{"compound": "Ti5V3O16", "space_group": "P1", "method": "HSE06", "calculated E_gap [eV]": 2.34}
{"compound": "YAu2", "space_group": "I4/mmm", "system": "(001) facet, slab thickness = 17.9 Å", "method": "PBEsol", "calculated E_gap [eV]": 0.00}